First-principles data

## tetragonal ordered SrIn0.5Ga2Al1.5 (P-4m2)
r2SCAN results
unscreened plasma energy of free electrons: 4.62 eV
least unscreened plasma energy over polarisations: 2.43 eV
lowest plasmon: 12.61 eV
sunlight absorbed by an opaque piece: 39 %
daylight through a 10 nm film: 15 %
width of hyperbolic range: 0.42 eV